Compound; System; Theory; Remark; Calculated Eg (counting any defect levels) [eV]
t-phase ZrO2 (space group P42/nmc) with 12.5 cation% La and 12.5 cation% Nb; fully relaxed, single Zr24La4Nb4O64 SQS; r2SCAN+rVV10; not checked against measurements; 3.7
layered hexagonal (held flat) GaN with Mg on 8.33% of the cation sites and Nb on 4.17% of the cation sites; stress-free, one quasi-random Ga42Mg4Nb2N48 cell; HSE06 on r2SCAN+rVV10 geometries; this method missed its lab check; 2.6